Simulation summary

[transition-state theory on rev-vdW-DF2//r²SCAN+rVV10 (no better than guessing on published processes)] clean Co(0001) vs. amorphous SiO₂ with 4.1 OH/nm², initial uptake of tricarbonyl(trimethylenemethane)ruthenium after the inhibitor ethanol (100 Pa; a layer with a one-molecule gap in each cell wherever it stays), P_prec = 10 Pa (remark: this method missed its lab check on sticking probabilities; first steps on ideal surfaces, not a film's selectivity; one patch of a glass that a learned potential made; the limits are for a further step that takes 1 s or no time; the reference surface relaxed to a lower form; the slab has a lower form; this approach missed its lab check on selectivity; uptake on Co(0001) is rough): lower limit of log10 of the uptake rate on Co(0001) over that on SiO2 (250 °C) = -3.9, lower limit of log10 of the uptake rate on Co(0001) over that on SiO2 (350 °C) = -3.3, upper limit of log10 of the uptake rate on Co(0001) over that on SiO2 (250 °C) = -1.6, upper limit of log10 of the uptake rate on Co(0001) over that on SiO2 (350 °C) = 0.7